rev-vdW-DF2 run on SiN(C(CH3)(NCH3))(CH3) adsorbed on Cu(111) finished: shortest interfacial N–Cu bond, adsorbate N to surface Cu = 2.08 Å, shortest interfacial Si–Cu bond, adsorbate Si to surface Cu = 2.21 Å, d_max(C-N) within the adsorbate = 1.46 Å, intra-adsorbate C–C bond length = 1.51 Å, N–Si bond length in the adsorbate = 1.77 Å